FrAu2CuS2 (space group C2/m) by GGA-PBEsol -> lowest optical phonon frequency at Γ (imaginary shown as negative) 38.48 1/cm, average ε<sub>∞</sub> 5.883, direction-averaged n(0) 2.425
NbAlO<sub>4</sub> (space group F-43m, cubic) by HISS -> theoretical smallest valence-to-conduction band gap at the same k-point 7.367 eV
In4Sb3P (space group Cm) by SevenNet-l3i5 (machine-learned potential) (remark: without LO-TO splitting) -> top zone-centre optical mode 282 1/cm
MgCu4Sn (space group F-43m), +1% biaxial strain in the (001) plane by r²SCAN -> volume per atom 14 Å3/atom
IrLaSr (space group Cmcm, orthorhombic) by r²SCAN (remark: without LO-TO splitting) -> top zone-centre optical mode 127 1/cm
Hg<sub>2</sub>GeTe<sub>4</sub> (space group I-42m, tetragonal) by GGA-PBEsol (remark: without LO-TO splitting) -> top zone-centre optical mode 222 1/cm
Al<sub>2</sub>BaO<sub>4</sub> (space group C2, monoclinic) by optB88-vdW -> theoretical smallest valence-to-conduction band gap at the same k-point 4.175 eV [observed: Al2BaO4 (P63): band gap = 5.8 eV (approximate)]
ZnNa<sub>2</sub>KH<sub>5</sub> (space group Immm, orthorhombic) by GGA-PBEsol -> volume per atom 13 Å3/atom
ZnHgCd<sub>2</sub>Se<sub>4</sub> (space group P3m1, trigonal) by r²SCAN -> volume per atom 27 Å3/atom
Bi<sub>2</sub>Ge<sub>2</sub>O<sub>7</sub> (space group C2/m, monoclinic) by r²SCAN -> formation enthalpy -1.6 eV per atom
AlTa<sub>6</sub>Si (space group Pm-3, cubic) by GGA-PBEsol -> volume per atom 17 Å3/atom
Co2AlNi2 (space group C2/m) by GGA-PBEsol -> volume per atom 11 Å3/atom